Simulation summary

Crystal & Symmetry & System & Functional & Remark & Result \\
\hline
amorphous ternary oxide containing gallium and zinc in a mole ratio of 1 to 1 & - & O atom (of a hydroxyl; neighbours Ga at 1.95 Å (which has 3 O), Zn at 2.05 Å (4 O); H at 0.970 Å; 0.97 Å from the defect) at interstitial H (charge -1; as a hydroxyl; nearest metals Ga at 2.5 Å, Zn at 2.6 Å, Zn at 2.7 Å, Ga at 2.7 Å and Ga at 3.6 Å) & r2SCAN ΔSCF & a learned potential made the glass; metals trap two of the electrons; includes a lasting rearrangement of the glass; without the cell's charged background, about 0.2 eV higher per unit of positive charge & ΔE$_B$(O 1s) with respect to the pristine-film O average 1.45 eV \\
alpha-cristobalite SiO$_2$ (101) surface, single silanol coverage 4.9 /nm² & - & reaction O-Mo(NtBu)2(NMe2)* + H2O → O-Mo(NtBu)(NHtBu)(NMe2)(OH)* (addition across a double bond; following O-H* + Mo(NtBu)2(NMe2)2 → O-Mo(NtBu)2(NMe2)* + HNMe2; the grafted Mo is bonded to one O of the surface), cell cross-section 1.63 nm² parallel to the surface & HSE06-D3(BJ)//r2SCAN+rVV10 & not checked against measurements & reactant adsorption energy (negative if bound) -0.72 eV; E$_{rxn}$ (product vs. separated reactants) -0.37 eV; reaction energy for the lowest-energy site found, from separated reactants to product -0.55 eV \\
4H-SiC & P6$_3$mc & vanadium substituting for Si next to a native C interstitial, 4H polytype, charge 0, spin 1/2, on the quasi-cubic site of Si, about Cs symmetry, nucleus: Si with 4 C at 1.85 to 1.89 Å, 3.33 Å from the atom with the most spin, mean of 2 alike & DD-PBE0 on HSE06 geometries & - & spin density integrated over the atom's Voronoi cell 0.035 electrons \\
(Zn, Ta) co-doped rutile TiO$_2$ with 1 Zn and 2 Ta on Ti sites in 16 formula units & - & minimum-energy configuration among those examined, no residual stress, sp. gr. Cm, rutile parent-cell axes (a ≤ b) & DFT-LDA & the same calculation in r2SCAN+rVV10 missed its lab check; the rutile cell can't hold a distortion that may lower it; functionals disagree on how polar it is; the cell is polar, so this may be a frozen ferroelectric's response; undoped rutile TiO2 comes out much too soft & a-axis soft-mode frequency 60 cm⁻¹; polar soft-mode frequency ω$_{SM}$ along b 60 cm⁻¹; c-axis soft-mode frequency 45 cm⁻¹; relative weight of the soft mode in the phonon part of the permittivity (E ∥ a) 0.13; soft-mode fraction of the ionic dielectric constant along b 0.13; relative weight of the soft mode in the phonon part of the permittivity (E ∥ c) 0.71 \\
fluorinated β-Ga$_2$O$_3$(010) with 11.6 F/nm² & - & ligand transfer F* + AlCl(CH3)2 → CH3* + AlFCl(CH3), which hands CH3 to a top Ga atom (originally bonded to 3 F and 2 O; already with 2 CH3 in place of as many F; already 2.8 Å from its original site), simulation cell with a 1.37 nm² cross-section parallel to the surface & rev-vdW-DF2//r2SCAN+rVV10 & not checked against measurements; the surface is metastable, as it has a lower form & reactant adsorption energy before reaction (negative means binding) -1.56 eV \\
gaseous MoCl2(OEt) & - & name: dichloro(ethoxo)molybdenum & G0W0@ωB97X-D3(BJ)//ωB97X-D3(BJ) & not checked against measurements & ionization energy of occupied level 13, counted from the highest, degenerate levels grouped 13.3 eV; ionization energy of occupied level 14, counted from the highest, degenerate levels grouped 14.3 eV; ionization energy of occupied level 15, counted from the highest, degenerate levels grouped 15.6 eV; ionization energy of occupied level 16, counted from the highest, degenerate levels grouped 16.5 eV; ionization energy of occupied level 17, counted from the highest, degenerate levels grouped 16.7 eV; ionization energy of occupied level 18, counted from the highest, degenerate levels grouped 17.0 eV \\
the aqueous cleavage of the Zr-O bond of Zr(OH)3-OZr(OH)3 (a cluster model of ZrO2) by H3PO4 & - & 6 further explicit waters, etchant at 1 mol/L, a path on which the metal first binds the new group & ωB97M-V/C-PCM//B3LYP-D4 & this method missed its lab check; includes the metal's uptake of water; the metal may hold too few waters; forms with a further bridge, which can be much lower, were left out & Gibbs free energy of the reactant complex relative to the separated reactants at 25 °C -147.1 kJ/mol; Gibbs energy of activation Δ‡G for TS1 measured from the isolated reactants (formation of the Zr-O bond, 25 °C) -109.2 kJ/mol; Gibbs free energy of the intermediate (bond intact, new non-water ligand on the metal) relative to the separated reactants at 25 °C -157.5 kJ/mol; G(TS2) − G(separated reactants) for the Zr–O bond-breaking step at 25 °C -88.9 kJ/mol; product-complex free energy at 25 °C, referenced to the free reactants -158.3 kJ/mol \\
TaB2 & P6/mmm & Zr on Ta's site & PBEsol on r2SCAN geometries & not checked against measurements & solution energy of Zr relative to bulk Zr and bulk Ta -1.20 eV \\
an In vacancy near the interface of Al2O3 on In-terminated InP(001) & - & 9.4 Å into the InP from interface 2, the lower cation-terminated (001) face of InP against Al2O3, at a site bonded to 4 P & TASK & one site in one model; a metastable level in HSE06; the same calculation in HSE06 missed its lab check & (-2/-3) charge transition level above the VBM of InP 0.87 eV \\
LaAlO$_3$ in the amorphous state & - & reaction La-O + H2 → La-H + H-O of one molecule with one La-O bond, attack at La in 8-fold O coordination, breaking a typical 2.5 Å bond to O, which has 1 Al and 3 La nearest neighbors and bond angles of 92°, 98° and 104° with that bond & transition-state theory on r2SCAN+rVV10 & not checked against measurements; a learned potential made the glass; other bonds change too; the search is unsure in glasses with a metal; leaves out any barrier to the bond's final parting; includes a lasting rearrangement of the glass; no tunnelling or back reaction & common logarithm of the rate per bond in s⁻¹ at sorption equilibrium with 1 bar of gas at 400 °C -7.6; common logarithm of the rate per bond in s⁻¹ at sorption equilibrium with 1 bar of gas at 900 °C -1.5 \\
ceria (CeO$_2$) & Fm-3m & Se substituting for O & r2SCAN meta-GGA & - & d$_{min}$(Se–O), q = +6 1.76 Å; off-center displacement of Se (charge state +6) 2.03 Å; d$_{min}$(Se–Ce), q = 0 2.62 Å; off-center displacement of Se (charge state 0) 0.01 Å \\
cubic GaAs & - & He interstitial defect, most stable configuration on the diffusion path & DFT (PBEsol) & the same calculation in r2SCAN missed its lab check & triply degenerate eigenvalue of the elastic dipole tensor (q = 0, > 0 for dilatation of the crystal) 1.8 eV \\
β-Si$_3$N$_4$ & - & Nb substituting for Si, charge -1, spin 1, about Cs symmetry, nucleus: Si with 4 N at 1.69 to 1.75 Å, 3.34 Å from the atom with the most spin, mean of 2 alike & HSE06 hybrid DFT & the isotropic part lacks core polarization & weakest principal silicon-29 hyperfine coupling -17.9 MHz; ²⁹Si principal hyperfine coupling constant (intermediate in magnitude) -18.2 MHz; largest-magnitude principal value of the ²⁹Si hyperfine tensor -20.5 MHz \\
adsorbed CH$_2$CCC on NiSi(111) (mixed Ni/Si termination, 13.0 Si/nm² preadsorbed) & - & 1.16 nm² of surface per periodic cell & r2SCAN+rVV10//rev-vdW-DF2 & the same calculation in rev-vdW-DF2 missed its lab check on clean surfaces; the surface itself rearranges; the clean surface was searched harder than the layer & ΔE$_{ads}$ relative to the clean surface (positive = weaker adsorption) 1.55 eV \\
clean Mo(110) surface & - & band of the scissor of NH2 bonded to two Mo (one mode per cell) at the reacting site after the step NH3 → NH2* + H* (NH3 dissociates at a bond to H), cell covering 1.1 square nanometres & r2SCAN+rVV10 & not checked against measurements; the product may have lower forms & IR intensity per cell with the field normal to the surface 33 km/mol \\
diamond cubic Si & Fd-3m & In on Si's site next to S on Si's site, charge 0, spin 1/2, about C3v symmetry, nucleus: Si with 4 Si at 2.36 to 2.37 Å, 5.87 Å from the atom with the most spin, mean of 6 alike & r2SCAN on HSE06 geometries & probably depends on the cell's size & spin density integrated over the atom's Voronoi cell 0.009 electrons \\
amorphous ternary oxide containing indium and zinc in a mole ratio of 5 to 1 & - & O atom (bonded to 3 In at 2.07 to 2.14 Å), non-defective cell, melt-quench realization 5 & r2SCAN with semicore states & such values missed their lab check; a learned potential made the glass & ¹⁷O quadrupolar coupling constant C_Q 3.96 MHz \\
amorphous InGaZnO4 (cooled at 270 K/ps) & - & O atom (neighbours Ga at 1.88 Å (which has 4 O), Zn at 2.11 Å (5 O), In at 2.19 Å (5 O), In at 2.19 Å (4 O); 4.16 Å from the defect) at an O vacancy holding one H (charge 0; as H on metal; the missing O was bonded to 2 In and 1 Zn; nearest metals In at 2.0 Å, Zn at 2.1 Å, In at 2.6 Å, Ga at 3.2 Å and Ga at 3.3 Å) & LAK on r2SCAN geometries & a learned potential made the glass; it may ionize in a larger cell; this form is never the stable one in HSE06 & s-projected atomic spin population (PAW sphere) 0.009 electrons; spin-up minus spin-down p occupancy of the atom's PAW sphere 0.050 electrons \\
Ga vacancy near the GaN(1-100)/SiO$_2$ interface & - & 1.5 Å deep in GaN, measured from interface 2, 4-fold coordinated by N & HISS & one site in one model; the same calculation in HSE06 missed its lab check & (0/-1) charge transition level above the VBM of GaN 1.79 eV; (-1/-2) charge transition level above the VBM of GaN 2.20 eV \\
polar orthorhombic (Pca21) HfO$_2$ with Sr on 6.25% of the cation sites and Nb on 12.5% of the cation sites & - & 0 GPa, Hf$_{26}$Nb$_4$Sr$_2$O$_{64}$ quasirandom supercell, single configuration, single domain, 1-axis on the long axis, 3-axis on the polarization vector as defined from cubic fluorite & DFT-LDA & not checked against measurements & piezoelectric modulus e$_{33}$ -1.17 C m⁻²; piezoelectric modulus e$_{31}$ -1.59 C m⁻²; piezoelectric modulus e$_{32}$ -1.59 C m⁻²; piezoelectric modulus e$_{15}$ -0.07 C m⁻²; piezoelectric modulus e$_{24}$ 0.90 C m⁻² \\
amorphous SiO2 between TiN(001) electrodes with 1.7 more O per nm² & - & Ti atom (bonded to 5 N at 1.98 to 2.25 Å and 1 Si at 2.98 Å; 2.2 Å from the defect's centre; in the electrode's outer plane) at an O vacancy (2.0 Å into the amorphous SiO2 from the electrode's outer plane) in a stack & r2SCAN ΔSCF & atoms' shifts narrowly missed their lab check; one small model of the interface & Ti 2p CLS vs. the same atom with the defect absent -0.14 eV \\
a Si vacancy near the interface of HfO2/SiO2 on Si(110) & - & 2.7 Å into the Si from interface 4, the lower (110) face of Si against SiO2, at a site bonded to 4 Si & TASK & one site in one model; a nearby site is lower; a lower state of another sort isn't counted; the same calculation in HSE06 missed its lab check & effective U for charge state -1 0.51 eV \\
CCHCHO* → CCHCO* + H* on Pt(111) & - & - & r2SCAN+rVV10//rev-vdW-DF2 & the same calculation in rev-vdW-DF2 missed its lab check & forward activation barrier from the adsorbed reactant 0.59 eV \\
the reaction Ir(C2H4)(acac)* → Ir(C2H4)* + acac* on Ir(100) & - & acac: acetylacetonate & rev-vdW-DF2 & this method puts whole depositions too far uphill & ΔE$_{rxn}$ (species adsorbed separately) -0.17 eV \\